Computed values

gaseous HfH2Cl2⁻ (doublet, anion of: dichlorodihydridohafnium) was studied in ωB97X-D3(BJ), where its hafnium–hydrogen distance (centre to ligand) equals 1.899 angstrom, its hafnium–chlorine distance (centre to ligand) equals 2.429 angstrom, its θ_Cl-Hf-Cl equals 140 °, its θ_Cl-Hf-H equals 99 ° and its θ_H-Hf-H equals 126 °.
Within ωB97X-D3(BJ), gaseous HfH3⁻ (singlet, anion of: hafnium trihydride) (remark: a ground state's spin is unsure) is found to have a hafnium–hydrogen distance (centre to ligand) of 1.919 angstrom and a θ_H-Hf-H of 120 °.
the vapor-phase conversion of Hf(CH3O)4 and Si2H6 into HfH(CH3O)3 and CH3OSiH2SiH3 by exchange of ligands was studied in ωB97X-D3(BJ), where its newly formed Hf–H bond distance in product 1 equals 1.87 angstrom, its Hf-H Mayer BO (bond formed, product 1) equals 0.95, its Hf Hirshfeld charge (first product) equals 0.79 e, its Si-O distance (new bond, second product) equals 1.65 angstrom, its Mayer bond order between the newly bonded Si and O atoms in the second product equals 1.14 and its Hirshfeld charge of the reaction-site Si atom in the second product equals 0.29 e.
the vapor-phase conversion of HfCl4 and Si2H6 into HfHCl3 and SiH3SiH2Cl by exchange of ligands was studied in ωB97X-D3(BJ), where its newly formed Hf–H bond distance in product 1 equals 1.83 angstrom, its Hf-H Mayer BO (bond formed, product 1) equals 0.98, its Hf Hirshfeld charge (first product) equals 0.66 e, its Si-Cl distance (new bond, second product) equals 2.06 angstrom, its Mayer bond order between the newly bonded Si and Cl atoms in the second product equals 1.11 and its Hirshfeld charge of the reaction-site Si atom in the second product equals 0.25 e.
gaseous HfH(NMe2)2⁺ (singlet, cation of: bis(dimethylamido)hydridohafnium) was studied in ωB97X-D3(BJ), where its hafnium–hydrogen distance (centre to ligand) equals 1.849 angstrom, its hafnium–nitrogen distance (centre to ligand) equals 1.957 angstrom, its θ_H-Hf-N equals 114 ° and its θ_N-Hf-N equals 115 °.
gaseous HfH3(SH) (name: trihydrido(sulfanyl)hafnium) was studied in ωB97X-D3(BJ), where its hafnium–hydrogen distance (centre to ligand) equals 1.849 angstrom, its distance between Hf and S equals 2.404 angstrom, its narrowest H–Hf–H angle equals 109 °, its widest H–Hf–H angle equals 110 °, its smallest H–Hf–S valence angle equals 108 ° and its largest ∠H–Hf–S equals 110 °.
gaseous HfHCl2⁻ (singlet, anion of: dichlorohydridohafnium) was studied in ωB97X-D3(BJ), where its distance between Hf and H equals 1.943 angstrom, its hafnium–chlorine distance (centre to ligand) equals 2.395 angstrom, its θ_Cl-Hf-Cl equals 132 ° and its θ_Cl-Hf-H equals 114 °.
Within ωB97X-D3(BJ), gaseous HfH2Cl⁻ (singlet, anion of: chlorodihydridohafnium) is found to have a hafnium–hydrogen distance (centre to ligand) of 1.941 angstrom, a distance between Hf and Cl of 2.407 angstrom, a θ_Cl-Hf-H of 134 ° and a θ_H-Hf-H of 92 °.
the gas-phase reaction HfCp2Cl2 + SiH(OSiH3)3 → HfHCp2Cl + SiCl(OSiH3)3 (second reactant: a molecular model of a hydride; surface modeled: silica) was studied in ωB97X-D3(BJ), where its newly formed Hf–H bond distance in product 1 equals 1.83 angstrom, its Hf-H Mayer BO (bond formed, product 1) equals 0.95, its Hf Hirshfeld charge (first product) equals 0.45 e, its Si-Cl distance (new bond, second product) equals 2.06 angstrom, its Mayer bond order between the newly bonded Si and Cl atoms in the second product equals 1.12 and its Hirshfeld charge of the reaction-site Si atom in the second product equals 0.57 e.
the vapor-phase conversion of HfF4 and Si2H6 into HfHF3 and SiH3SiH2F by exchange of ligands was studied in ωB97X-D3(BJ), where its newly formed Hf–H bond distance in product 1 equals 1.85 angstrom, its Hf-H Mayer BO (bond formed, product 1) equals 0.97, its Hf Hirshfeld charge (first product) equals 0.96 e, its Si-F distance (new bond, second product) equals 1.61 angstrom, its Mayer bond order between the newly bonded Si and F atoms in the second product equals 1.06 and its Hirshfeld charge of the reaction-site Si atom in the second product equals 0.33 e.